First-principles data

Crystal	Space group	Case	experiment	Theory	Remark	Result
Y2AlGaW2O12	P-3	-	-	mBEEF	-	calculated minimum direct energy gap 3.737 eV
tetragonal Cu4Ag5	I4/mmm, tetragonal	-	-	r²SCAN	-	density of states within about 0.2 eV of the Fermi energy 0.272 states/eV per atom
Ga4AlPAs4	R3m	-2.25% biaxial strain in the (0001) plane	-	PET-OMat-S+D3(BJ) (machine-learned potential)	-	E_strain 11.60 meV/atom; average in-plane stress (σxx + σyy)/2 (tensile > 0) -3.843 GPa
triclinic Cd2Zn2SSe2Te	P1, triclinic	-	-	LDA	doubtful: it includes the strain energy of another functional's geometry	formation enthalpy -0.57 eV atom⁻¹
orthorhombic BePb2S3	Immm, orthorhombic	-	-	mBEEF	-	calculated electronic band gap 0.00 eV
rhombohedral KCsBrI	R3m, rhombohedral	+2% uniaxial strain along [0001], other dimensions held	-	r²SCAN	without LO-TO splitting	ω_max(Γ) 110 1/cm
rhombohedral Ba2STe	R3m, rhombohedral	-	-	LDA	-	formation enthalpy -1.64 eV atom⁻¹
MgZn2S3	I-4m2	+1.5% shear strain between [001] and [110]	-	MACE-MPA-0 (machine-learned potential)	-	E_strain 0.533 meV/atom; shear stress σs 0.537 GPa
tetragonal AgTi2H2	I4/mmm, tetragonal	-	-	HSE06	-	lowest zone-centre optic mode frequency (negative when imaginary) 125.3 1/cm
rhombohedral AuIr2Sc4	R-3m, rhombohedral	-	-	PBEsol	-	atomic volume 18.8 Å³/atom
rhombohedral BiCsSTe	R3m, rhombohedral	-	-	DD-PBE0	-	calculated minimum direct energy gap 2.026 eV
orthorhombic Sn2GeSi5	Pmm2, orthorhombic	-	-	GFN1-xTB (tight binding)	-	atomic volume 24.4 Å³/atom
tetragonal AlCuBe2S4	I-42m, tetragonal	-	-	r²SCAN	-	static dielectric constant ε0 7.8
rhombohedral GeSn4S5	R-3m, rhombohedral	-	-	HSE06	-	formation enthalpy -0.30 eV atom⁻¹
trigonal Ga2Ag2LaSr	P-3m1, trigonal	+2.4% uniaxial strain along [11-20], other dimensions held	-	r²SCAN	-	lowest zone-centre optic mode frequency (negative when imaginary) 64.79 1/cm
Al5P4Sb	I-4	-	-	evGW0@r²SCAN	-	calculated electronic band gap 2.17 eV
hexagonal Sn2Cu2Ni	P-6m2, hexagonal	-	-	HSE12s	-	lowest zone-centre optic mode frequency (negative when imaginary) 86.76 1/cm
monoclinic BiYNa2Te3Se	Pm, monoclinic	-2% biaxial strain in the (010) plane	-	r²SCAN	-	atomic volume 30.1 Å³/atom
cubic GaCuNiRu	F-43m, cubic	-	-	r²SCAN	-	formation enthalpy -0.09 eV atom⁻¹
cubic CoTaSi	F-43m, cubic	-	-	LDA	-	effective mass of electrons 1.48 m₀
MnP-type tungsten monophosphide	Pnma, orthorhombic	-2% biaxial strain in the (010) plane	-	r²SCAN	-	density of states within about 0.2 eV of the Fermi energy 0.368 states/eV per atom; E_strain 18.72 meV/atom; average in-plane stress (σxx + σyy)/2 (tensile > 0) -10.30 GPa
orthorhombic Zn2MgBa	Amm2, orthorhombic	-	-	HSE06	-	calculated electronic band gap 0.00 eV
rhombohedral In2Rh3Sc2	R-3m, rhombohedral	-	-	r²SCAN	-	ρab (phonon-limited, 300 K) 14.64 micro-ohm cm; phonon-induced electrical resistivity in the c direction at room temperature 12.67 micro-ohm cm; electron-phonon coupling strength λ 0.215; electron mean free path at room temperature 12.19 nm
trigonal Ni2LaSrSb2	P-3m1, trigonal	-	-	r²SCAN	-	lowest zone-centre optic mode frequency (negative when imaginary) 68.13 1/cm
Sr2CdSb2	Cmc21	+1% uniaxial strain along [001]	-	HSE06	-	calculated electronic band gap 1.27 eV
orthorhombic cobalt phosphosulphide	Pmn2_1, orthorhombic	+1% uniaxial strain along [100]	unstrained CoPS (pyrite-type derivative, tetragonal): band gap = 0.4 eV (298 K)	r²SCAN	-	calculated electronic band gap 0.45 eV
orthorhombic CuPSe	Pmn2_1, orthorhombic	-	-	r²SCAN+rVV10	-	formation enthalpy -0.04 eV atom⁻¹
rhombohedral KCsCl2	R-3m, rhombohedral	-	-	r²SCAN	-	atomic volume 54.8 Å³/atom
tetragonal lithium indium disulfide	I4/mcm, tetragonal	-	-	PBEsol	-	mh* (harmonic average over directions) 0.689 m₀
ZrRu3Si2	P6/mmm	-	-	PET-OMat-S (machine-learned potential)	-	bulk modulus B 201 GPa
tetragonal Hf2CaSrN4	P4mm, tetragonal	-	-	r²SCAN+D3(BJ)	-	lowest zone-centre optic mode frequency (negative when imaginary) -53.71 1/cm; relative permittivity εr (electronic contribution, averaged over directions) 6.014; polarization-averaged long-wavelength refractive index 2.452; refractive index difference ne − no 0.038
tetragonal Zn2HgCdTe4	P-4m2, tetragonal	-	-	r²SCAN+D4	-	mh* (harmonic average over directions) 0.163 m₀